According to PBEsol, Al₆PAs₅ in P3m1 has a second-order elastic constant C13 of 37.49 GPa, a second-order elastic constant C33 of 151.7 GPa, a second-order elastic constant C44 of 31.82 GPa, a Poisson's ratio (Voigt–Reuss–Hill average) of 0.276, a calculated Vickers hardness (empirical relation) of 5.914 GPa and a vL (polycrystal) of 6.015 km s⁻¹.
At the PBEsol level, Zr₂Pt₂PbSi in R3m shows a second-order elastic constant C13 of 101.4 GPa, a second-order elastic constant C33 of 242.2 GPa, a second-order elastic constant C44 of 59.35 GPa, a Poisson's ratio (Voigt–Reuss–Hill average) of 0.315, a vL (polycrystal) of 4.603 km s⁻¹ and a polycrystalline transverse sound velocity of 2.390 km s⁻¹.
According to LDA, NaBeAs in P-6m2 has a second-order elastic constant C13 of 5.50 GPa, a second-order elastic constant C33 of 69.18 GPa, a second-order elastic constant C44 of 10.92 GPa and a Poisson's ratio (Voigt–Reuss–Hill average) of 0.246.
According to PBEsol, MoIr₂CuAl₄ in P4mm has a second-order elastic constant C13 of 160.0 GPa, a second-order elastic constant C33 of 225.4 GPa, a second-order elastic constant C44 of 129.8 GPa, a largest single-site spin moment (m_max) of 0.326 Bohr magnetons, a Poisson's ratio (Voigt–Reuss–Hill average) of 0.318 and a vL (polycrystal) of 5.492 km s⁻¹.
According to r2SCAN, FeGeN₂ in P6₃/mmc has a second-order elastic constant C13 of 145.7 GPa, a second-order elastic constant C33 of 482.7 GPa, a second-order elastic constant C44 of 127.8 GPa, a largest single-site spin moment (m_max) of 1.800 Bohr magnetons, a Poisson's ratio (Voigt–Reuss–Hill average) of 0.224 and a vL (polycrystal) of 6.995 km s⁻¹.
At the PBEsol level, Ge₃Si₅C₈ in P3m1 shows a second-order elastic constant C13 of 57.13 GPa, a second-order elastic constant C33 of 512.4 GPa, a second-order elastic constant C44 of 146.7 GPa, a Poisson's ratio (Voigt–Reuss–Hill average) of 0.176, a calculated Vickers hardness (empirical relation) of 25.93 GPa and a vL (polycrystal) of 10.06 km s⁻¹.
At the HSE06 level, BaMgPdCd in R3m shows a second-order elastic constant C13 of 16.59 GPa, a second-order elastic constant C33 of 48.02 GPa, a second-order elastic constant C44 of 9.70 GPa, a Poisson's ratio (Voigt–Reuss–Hill average) of 0.322, a vL (polycrystal) of 3.073 km s⁻¹ and a polycrystalline transverse sound velocity of 1.574 km s⁻¹.
At the HSE06 level, TiVN in P3m1 shows a second-order elastic constant C13 of 111.5 GPa, a second-order elastic constant C33 of 508.6 GPa, a second-order elastic constant C44 of 95.81 GPa, a Poisson's ratio (Voigt–Reuss–Hill average) of 0.290, a vL (polycrystal) of 8.462 km s⁻¹ and a polycrystalline transverse sound velocity of 4.604 km s⁻¹.
At the PBEsol level, CsScO₂ in P6₃/mmc shows a second-order elastic constant C13 of 36.60 GPa, a second-order elastic constant C33 of 203.7 GPa, a second-order elastic constant C44 of 29.77 GPa, a Poisson's ratio (Voigt–Reuss–Hill average) of 0.277, a vL (polycrystal) of 5.618 km s⁻¹ and a polycrystalline transverse sound velocity of 3.122 km s⁻¹.
According to HSE06, Ge₃Si₄C₇ in R3m has a second-order elastic constant C13 of 58.97 GPa, a second-order elastic constant C33 of 531.2 GPa, a second-order elastic constant C44 of 158.6 GPa, a Poisson's ratio (Voigt–Reuss–Hill average) of 0.170, a calculated Vickers hardness (empirical relation) of 27.68 GPa and a vL (polycrystal) of 10.14 km s⁻¹.
At the PBEsol level, Y₂GaTe in R-3m shows a second-order elastic constant C13 of 52.04 GPa, a second-order elastic constant C33 of 104.5 GPa, a second-order elastic constant C44 of 56.95 GPa, a directionally averaged bare plasma frequency of 3.386 eV, a free-carrier plasma energy in the ab plane of 3.778 eV and an unscreened plasma frequency along c of 2.417 eV.
According to PBEsol, Ag₂Co₅ in I4/mmm has a second-order elastic constant C13 of 164.6 GPa, a second-order elastic constant C33 of 212.1 GPa, a second-order elastic constant C44 of 84.62 GPa, a largest single-site spin moment (m_max) of 1.731 Bohr magnetons, a Poisson's ratio (Voigt–Reuss–Hill average) of 0.345 and a vL (polycrystal) of 5.163 km s⁻¹.